Within the study of doping limits (r2SCAN, against HSE06's band edges), SrLu₂O₄ [Cmcm] is found to have an E_CBM − E_pin for n-type doping of -0.27 eV and a lowest Fermi level attainable by p-type doping, referenced to the VBM of 0.85 eV.